DFT results

| Formula | Space group | System | Method | Remark | Result |
|---|---|---|---|---|---|
| Zn2TeS | Cm | self-localized electron | r2SCAN | no self-trapped carrier was found | trapping energy 0.00 eV |
| BeCdSi2P4 | I-4 | hole trapped by its own lattice distortion | r2SCAN | no self-trapped carrier was found | trapping energy 0.00 eV |
| BaAgTeF | P4/nmm | self-trapped hole | r2SCAN+rVV10 | no self-trapped carrier was found | trapping energy 0.00 eV |
| Sr2VN3 | C2/c | self-localized electron | r2SCAN | no self-trapped carrier was found | trapping energy 0.00 eV |
| CdZn4Te4Se | Imm2 | self-trapped hole | r2SCAN+rVV10 | no self-trapped carrier was found | trapping energy 0.00 eV |
| AgBi2Se3Cl | P21/m | self-localized electron | r2SCAN+rVV10 | no self-trapped carrier was found | trapping energy 0.00 eV |
| lithium scandium oxide (LiScO2) | I41/amd | self-localized electron | r2SCAN | - | trapping energy 0.19 eV; trap level below the conduction band edge 1.10 eV; strain energy of the distorted lattice 0.91 eV |
| anhydrous calcium tartrate (C4H4CaO6) | C2/c | hole trapped by its own lattice distortion | r2SCAN+rVV10 | - | trapping energy 0.78 eV; level energy relative to the VBM (E − E_VBM) 2.49 eV; strain energy of the distorted lattice 1.71 eV; barrier height for site-to-site hopping 0.35 eV |
| In3AlN4 | Cm | self-trapped hole | r2SCAN | no self-trapped carrier was found | trapping energy 0.00 eV |
| Sb2Te2S | R-3m | self-trapped hole | r2SCAN+rVV10 | no self-trapped carrier was found | trapping energy 0.00 eV |
| La2ZnPdO6 | P21/c | self-trapped hole | r2SCAN | - | trapping energy 0.15 eV; level energy relative to the VBM (E − E_VBM) 0.46 eV; strain energy of the distorted lattice 0.31 eV |
| SrMgF4 | Cmc21 | self-trapped hole | r2SCAN | - | trapping energy 2.20 eV; level energy relative to the VBM (E − E_VBM) 5.31 eV; strain energy of the distorted lattice 3.11 eV |